Simulation summary

## Rh(CH2CHCH2)(CO)2(a) → Rh(CO)2(a) + CH2CHCH2(a) on Rh(111) precovered with 7.9 × 10¹⁴ CO/cm², 1.01 nm² cell
harmonic transition-state theory on optB88-vdW//rev-vdW-DF2 results
remark: the same calculation in rev-vdW-DF2 missed its lab check on clean surfaces' barriers; the barrier may be too high, as the path starts above the reactants' lowest state; the layer rearranges into a higher form than its reference, and a lower one may exist; a lower path may have been missed; may be too fast, as any rise to the separated fragments isn't counted
log10(k_f/s⁻¹) at 200 °C: -5.4
log10(k_f/s⁻¹) at 300 °C: -1.7
log10(k_f/s⁻¹) at 400 °C: 1.0
common logarithm of the reaction probability per surface collision from the gas phase at 300 °C, layer blocking not included: -3.1

## decomposition of HCOOH* to COOH* + H* over Ru(0001) in the presence of coadsorbed cyclopentadienyl (Cp) at 1.3 nm⁻², 1.59 nm² cell
harmonic transition-state theory on RPBE//rev-vdW-DF2 results
log10(k_f/s⁻¹) at 200 °C: 7.5
log10(k_f/s⁻¹) at 300 °C: 8.3
log10(k_f/s⁻¹) at 400 °C: 9.0
300 °C reverse rate constant per site at unit coverages, log10(k/s⁻¹): 3.3

## step with initial state cyclo[CCCHCCH(O)CH]* and final state CHCCCHCCHO* on Ir (100)
harmonic transition-state theory on rev-vdW-DF2 results
remark: this method missed its lab check on barriers
log10(k_f/s⁻¹) at 200 °C: 6.9
log10(k_f/s⁻¹) at 300 °C: 8.1
log10(k_f/s⁻¹) at 400 °C: 9.0
log10 of the reverse rate constant in s⁻¹ at 300 °C: -8.5